Calculated properties

| Crystal | Symmetry | Functional | Remark | Formation enthalpy [eV/atom] |
|---|---|---|---|---|
| orthorhombic Sn6TeSe3 | Amm2 | HSE06 | doubtful: it includes the strain energy of another functional's geometry | -0.1 |